First-principles data

1. the aqueous cleavage of the Si-O bond of SiH2(GeH3)-OH (a cluster model of SiGe) by HF with H3O⁺, 3 further explicit waters, etchant at 1 mol/L, its parts already together, associative path: ωB97M-V/SMD//B3LYP-D4 (remark: this method missed its lab check; no saddle was found, so a constrained structure stands in for it) Gibbs energy of the second transition state relative to the separated reactants (Si-O breaks, 25 °C) 9.3 kJ/mol
2. 4H-SiC, carbon-site rhenium (Re_C), 4H phase, quasicubic C site, +1 charge state, spin moment 2 μB, Re displaced from the lattice site, without scattering by free carriers, defect density 1e20 cm⁻³: r²SCAN + T-matrix and Boltzmann transport (remark: this method missed its lab check on dopants that give free carriers; leaves out scattering by the defect's spin or reorientation) mean phonon-defect scattering rate from the mass change alone (2 THz) 4.5 ns⁻¹, mean phonon-defect scattering rate from the mass change alone (3 THz) 56 ns⁻¹, mean phonon-defect scattering rate from the mass change alone (4 THz) 740 ns⁻¹, mean phonon-defect scattering rate from the mass change alone (6 THz) 150 ns⁻¹, mean phonon-defect scattering rate from the mass change alone (8 THz) 63 ns⁻¹, mean phonon-defect scattering rate from the mass change alone (12 THz) 80 ns⁻¹
3. (101̄0)-oriented LaCl₃ surface, reaction La* + 3 Cl* + N2H4(g) → La vacancy + LaCl3(N2H4)(g) at a top La atom (originally bonded to 8 Cl), simulation cell with a 1.96 nm² cross-section parallel to the surface: RPBE//r²SCAN+rVV10 (remark: not checked against measurements) overall reaction energy per atom removed 1.30 eV
4. β-Ga₂O₃, defect pair of gallium-site zirconium and a vacant gallium site (Zr_Ga–Va_Ga), Ga sites: CN = 4 to O, d_avg = 1.84 Å, and CN = 4 to O, d_avg = 1.84 Å, M = 1 μB (q = -1), 0 μB (q = -2), metastable at q = -1: DD-r²SCAN (remark: it has rearranged away from the named sites; one charge is never the lowest (negative U); the host also self-traps holes; such barriers missed their lab check, and real ones can be far lower) Marcus capture barrier (hole capture at charge -2) 0.14 eV
5. bare TiN(100), surface Ti atom (bonded to 5 N, and to N of the adsorbate; 0.1 Å below the adsorbate-free surface's top heavy atom; one of 2 alike) beside the adsorbed product of the step SiH2(NEt2)2 → SiH2(NEt2)* + NEt2*, coverage 0.86 per nm²: r²SCAN ΔSCF on r²SCAN+rVV10 geometries (remark: its lab check passed, but had no case like this; the program warned about the relaxation's electronic state; the product may have lower forms) core-level Ti 2p3/2 binding-energy shift (relative to the substrate's own line) 0.05 eV, initial-state part of the Ti 2p3/2 shift (relative to the substrate's own line) 0.16 eV, final-state (screening) part of the Ti 2p3/2 shift (relative to the substrate's own line) -0.11 eV
6. the gas-phase protolysis TaI5 + HBr → TaBrI4 + HI: transition-state theory with Eckart tunneling on ωB97M-V//ωB97X-D3(BJ) (remark: this method missed its lab check on rates) log10 of the rate constant in cm³ molecule⁻¹ s⁻¹ (100 °C, high-pressure limit) -16.1, log10 of the rate constant in cm³ molecule⁻¹ s⁻¹ (200 °C, high-pressure limit) -15.5, log10 of the rate constant in cm³ molecule⁻¹ s⁻¹ (300 °C, high-pressure limit) -15.1, log10 of the rate constant in cm³ molecule⁻¹ s⁻¹ (400 °C, high-pressure limit) -14.8
7. gaseous TiH2F2, name: difluorodihydridotitanium: G0W0@ωB97X-D3(BJ)//ωB97X-D3(BJ) (remark: not checked against measurements) binding energy of occupied level 1 (counted from the highest, with levels of like energy grouped) 12.0 eV, binding energy of occupied level 2 (counted from the highest, with levels of like energy grouped) 12.4 eV, binding energy of occupied level 3 (counted from the highest, with levels of like energy grouped) 15.6 eV, binding energy of occupied level 4 (counted from the highest, with levels of like energy grouped) 15.9 eV, binding energy of occupied level 5 (counted from the highest, with levels of like energy grouped) 16.5 eV, binding energy of occupied level 6 (counted from the highest, with levels of like energy grouped) 36.5 eV
8. O-vacancy defect close to the Al₂O₃-on-GaAs(001) interface (GaAs termination: Ga), 1.3 Å into the amorphous Al2O3 from interface 2, the lower cation-terminated (001) face of GaAs against Al2O3, at a site bonded to 2 Al + 1 Ga: r2SCAN (remark: one site in one model; the same calculation in HSE06 missed its lab check) transition level above valence band of GaAs (+1/0) 0.51 eV
9. bixbyite In₂O₃, defect pair of indium-site titanium and a vacant indium site (Ti_In–Va_In), 6-fold O-coordinated In site (mean distance 2.18 Å) and 6-fold O-coordinated In site (mean distance 2.19 Å), total magnetic moment 2 μB for q = +2 and 1 μB for q = +1: HISS + one-dimensional multiphonon theory with HSE06 coupling (remark: the same atoms are lower as another defect; other routes probably dominate; such values missed their lab check badly, and real capture can be far faster) direct multiphonon capture cross-section at 300 K (electron capture at charge +2) 2.7e-17 cm²
10. wurtzite GaN (No. 186), defect pair of gallium-site lithium and gallium-site zinc (Li_Ga–Zn_Ga), spin-polarized, total moment 1 μB at charge state 0 and 2 μB at charge state -1, not the lowest-energy structure but a metastable one at charge state 0: HSE06 (remark: may be a broken-symmetry spin state) transition level above valence band (0/-1) 0.39 eV, transition level below conduction band (0/-1) 2.82 eV
11. 3rd TS of Si-O scission in SiO₂ wet etching (etchant HF, water solvent, cluster model SiF₃-OSiH₃), 4 further explicit waters, etchant at 1 mol/L, associative path; at this point: H transfer: ωB97M-V/SMD//B3LYP-D4 Si-O Wiberg bond order (bond to the leaving group) 0.46, intrinsic atomic orbital charge on the central Si 1.99 e, intrinsic atomic orbital charge on the leaving O -0.91 e
12. Cl occupying the oxygen site in a-InGaZnO₄, average over sites: HISS (remark: a learned potential made the glass; not checked against measurements; some of its traps are shallow in r2SCAN, and may ionise in a larger cell) transition level below conduction band (+1/-1) -0.48 eV
13. monoclinic ZrO₂, zirconium-site niobium (Nb_Zr), charge -1, spin 1, about C1 symmetry, nucleus: O with 3 Zr at 2.13 to 2.24 Å and 1 Nb at 2.21 Å, 2.21 Å from the atom with the most spin: r²SCAN on HSE06 geometries quadrupole coupling eQVzz/h of ¹⁷O -1.06 MHz, net spin on the atom (in its Voronoi cell) 0.057 electrons
14. polar orthorhombic (Pca21) HfO2 with Er on 6.25% of the cation sites and compensating vacancies on 1.56% of the O sites, (001) film at -2% biaxial strain, one quasi-random Hf30Er2O63 cell, uniform polarization reversal through the tetragonal structure: r2SCAN (remark: not checked against measurements) switching barrier 63.3 meV per formula unit, energy of the reversed state relative to the start, with the dopants left in place 18.1 meV per formula unit, spontaneous polarization (half the charge switched along c) 53.4 μC/cm²
15. tetragonal rutile SnO₂, defect pair of oxygen-site nitrogen and tin-site tantalum (N_O–Ta_Sn), lowest-energy configuration for each charge state: DD-r²SCAN (remark: the pair may not be bound; the supercell may bias an open shell's anisotropy; not checked against measurements) lowest principal value of the elastic dipole (positive if it expands the crystal) (charge +1, Fermi level at the valence band top) -0.4 eV, middle principal value of the elastic dipole (positive if it expands the crystal) (charge +1, Fermi level at the valence band top) 2.4 eV, highest principal value of the elastic dipole (positive if it expands the crystal) (charge +1, Fermi level at the valence band top) 2.4 eV
16. an extra Ni atom in hydrogenated amorphous silicon, with 10% H, mean over cells' lowest sites: HSE06 on r²SCAN geometries (remark: not checked against measurements; a learned potential made the glass; an electronic state is unsure) transition level above valence band (0/-1) 1.41 eV
17. intermediate of the gas-phase ligand exchange NbCp(CO)4 + AlH3 → NbH(CO)4 + AlH2Cp, on the singlet surface, new bonds made with the old ones still present: ωB97X-D3(BJ) Nb-C distance (bond that the reaction breaks) 2.50 Å, Nb-C Mayer bond order (bond that the reaction breaks) 0.92, Al-H distance (bond that the reaction breaks) 1.63 Å, Al-H Mayer bond order (bond that the reaction breaks) 0.50, Nb-H distance (bond that the reaction forms) 1.93 Å, Nb-H Mayer bond order (bond that the reaction forms) 0.40
18. oxalic-acid-induced rupture of the Mo-O linkage in the MoO₂(OH)-OMoO₂OH cluster (a model of MoO₃) in aqueous solution, explicit solvation by 3 further H2O, 1 mol dm⁻³ etchant, mechanism in which the metal first coordinates the new ligand: ωB97M-V/SMD//B3LYP-D4 (remark: this method missed its lab check; rough, as its top isn't a saddle; the metal has fewer neighbors than in many solids, so may react far more easily than its film; the metal may hold too few waters; ωB97M-V's barriers on metals are below measured ones; forms with a further bridge, which can be much lower, were left out) Gibbs energy barrier at 25 °C (largest rise from the reactants or any minimum reached first) 33.8 kJ/mol, log10 of the Eyring rate per bond in s⁻¹ (25 °C, 1 mol/L of etchant) 6.9
19. the aqueous cleavage of the Si-Si bond of Si(SiH3)(OH)2-SiH3 (a cluster model of silicon) by HF, 1 further explicit water, etchant at 1 mol/L, associative path: ωB97M-V/SMD//B3LYP-D4 (remark: this method missed its lab check) electronic energy of the reactant complex relative to the separated reactants -26.5 kJ/mol, electronic energy of the first transition state relative to the separated reactants (Si-F forms and 2 H transfers) 21.8 kJ/mol, electronic energy of the intermediate relative to the separated reactants (adduct) 3.3 kJ/mol, electronic energy of the second transition state relative to the separated reactants (Si-Si breaks and H transfer) 47.5 kJ/mol, electronic energy of the product complex relative to the separated reactants -157.6 kJ/mol
20. O vacancy near the SiO₂/Si₀.₅Ge₀.₅(001) interface, with Si₀.₅Ge₀.₅ strained to Si, 2.0 Å into the amorphous SiO2 from interface 1, total charge 0, reaction: Si-Si + H2 → Si-H + H-Si: RPBE + transition-state theory with a kT/h prefactor (remark: one path at one site in one model; may include a change elsewhere in the stack; not checked against measurements) log10 of the zero-point-corrected forward rate per second (at 125 °C) -10.9, log10 of the zero-point-corrected forward rate per second (at 400 °C) -0.9, log10 of the zero-point-corrected reverse rate per second (at 125 °C) -12.3, log10 of the zero-point-corrected reverse rate per second (at 400 °C) -1.8
21. heavily doped AlAs (F-43m) with 1.56% substitution of Al by Mg ([Mg] = 3.4×10²⁰ cm⁻³), periodic charge-neutral doping, pristine r2SCAN lattice constants, SOC not included: TASK on r²SCAN geometries (remark: the same calculation in HSE06 missed its lab check) optical effective mass of the holes 0.602 m_e, unscreened plasma energy 0.884 eV
22. (2×1) Ge(100) with one chlorine atom chemisorbed on each atom of the surface dimers, etch step (*Ge)2GeCl2 + H2O(g) → (*Ge)GeCl2(OH) + *GeH (H2O breaking the Ge-Ge back bond; once the site has reacted with 1 Cl2), computational cell spanning 1.28 nm² in the surface plane: r²SCAN+rVV10 (remark: includes the strain of a crowded layer; its k-points omit Γ, so the gap may be too wide) highest occupied level of the slab (before the step, relative to vacuum) -6.42 eV, lowest unoccupied level of the slab (before the step, relative to vacuum) -5.13 eV
23. amorphous Ga-Zn oxide (Ga:Zn = 2:1), O atom (bonded to 2 Ga and 1 Zn; 3.05 Å from the defect) at an O vacancy (charge 0; the missing O was bonded to 2 Ga and 1 Zn; nearest metals Ga at 1.5 Å, Ga at 1.6 Å, Zn at 1.6 Å, Zn at 3.7 Å and Ga at 3.8 Å): r2SCAN (remark: not checked against measurements; a learned potential made the glass; with the core hole its sign may differ) initial-state O 1s binding-energy shift (relative to its element's mean in the defect-free film) -0.02 eV, initial-state O 1s binding-energy shift (relative to the same atom without the defect) 0.02 eV
24. ZrSiO₄ (No. 141), defect pair of oxygen-site fluorine and oxygen-site nitrogen (F_O–N_O), lowest-energy configuration for each charge state: r2SCAN (remark: not checked against measurements) relaxation volume (charge +1, Fermi level at the valence band top) 3.8 Å³, relaxation volume (charge +1, Fermi level at the conduction band bottom) 8.2 Å³